Computed values

compound; symmetry; case; method; remark; result
ordered Hf0.5Zr0.5O2; Pc, #7; Al_Zr-V_O, polar orthorhombic phase, Hf and Zr in alternate (001) planes, charge +2, spin 1/2, on the O site with 2 Hf and 2 Zr at a mean 2.19 Å, about C1 symmetry, nucleus: Hf with 6 O at 2.00 to 2.21 Å, 3.26 Å from the atom with the most spin; PBEsol on HSE06 geometries; the isotropic part lacks core polarization; "Hf-177 isotropic HFCC -3.41 MHz; dipolar ¹⁷⁷Hf hyperfine coupling constant T (A∥ = a_iso + 2T) -0.11 MHz"
α-Ga2O3; R-3c; C on O's site, charge +4, C relaxed off the site, like an interstitial beside a vacancy, no free-carrier scattering, 1e20 defects/cm³; HSE06 (partly with r2SCAN force constants) + T-matrix and Boltzmann transport; "the same calculation in r2SCAN missed its lab check on dopants that give free carriers; the defect's scattering is probably a little low"; "mean phonon scattering rate at 1.5 THz due solely to defect-induced IFC changes 51 ns⁻¹; mean phonon scattering rate at 2 THz due solely to defect-induced IFC changes 250 ns⁻¹; mean phonon scattering rate at 3 THz due solely to defect-induced IFC changes 380 ns⁻¹; mean phonon scattering rate at 4 THz due solely to defect-induced IFC changes 260 ns⁻¹; mean phonon scattering rate at 6 THz due solely to defect-induced IFC changes 250 ns⁻¹; mean phonon scattering rate at 8 THz due solely to defect-induced IFC changes 280 ns⁻¹"
GaMe3 adsorbed on bare cubic TaN(100), distorted; -; coverage 0.65 per nm², intact; r2SCAN+rVV10; "the thin slab distorts; the surface is metastable, as it has a lower form"; "surface deformation energy 0.25 eV; adsorbate contribution to the deformation energy 0.90 eV; interaction energy of the deformed adsorbate and surface -2.91 eV; E_c^nl contribution to E_ads -0.61 eV"
Pca2_1 HfO2 (010) slab in vacuum (6 cation layers); -; polar axis c, with 3 H2O taken up on each face per 26 Å² cell; r2SCAN+rVV10; "not checked against measurements; some molecules are loosely bound and turn easily; sensitive to the arrangement of H"; mean Bader charge of H2O bound to no cations (at the face with the lower vacuum level) 0.00 e
one phosphorus atom incorporated on the silicon sublattice of NiSi at 2.5 Å below the Ni/Si-terminated (111) face; -; axes b < a < c; r2SCAN+rVV10 on rescaled rev-vdW-DF2 geometries; the same calculation in rev-vdW-DF2 missed its lab check on pure metals; "substitutional impurity formation energy (μ_P set by gaseous PH3 minus 3/2 H2, μ_Si by bulk solid Si) -0.10 eV; segregation energy relative to the equivalent site 4.9 Å below the surface (negative if this site is favored) -0.06 eV"
gas-phase dissociative ionization e⁻ + GaMe2(NH3) → GaMe2⁺ + NH3 + 2 e⁻; -; -; r2SCAN-D4//ωB97X-D3(BJ); not checked against measurements; thermochemical onset at 0 K 6.60 eV
CHCO* fragmentation step giving CH* + CO* on an Ru(10-15) slab; -; -; rev-vdW-DF2; -; "d(C–C) at the saddle point for the bond being cleaved 1.63 Å; imaginary frequency of the transition state (magnitude, rigid slab) 248 cm^-1; Q_ads^TS (Bader, net) -0.66 e; ZPE correction to E_a,fwd -0.04 eV"
amorphous InGaZnO4 with 6.9 OH/nm²; -; "reaction O-Mg(C5H5)* + H2O → O-Mg(OH)* + CpH (co-reactant's ligand exchange; following O-H* + MgCp2 → O-Mg(C5H5)* + CpH; the grafted Mg is bonded to one O and one OH of the surface), 1.16 nm² cell"; rev-vdW-DF2//r2SCAN+rVV10; "not checked against measurements; one patch of a glass that a learned potential made"; "adsorption energy of the reactant before it reacts (negative values mean binding) -0.88 eV; net reaction energy including product desorption, from separated reactants to separated products 0.15 eV; reaction energy ΔE, separated reactants → separated products, at the most favorable site found -0.33 eV; energy change from separated reactants to products still adsorbed on the surface -0.55 eV; E_des (product) 0.71 eV"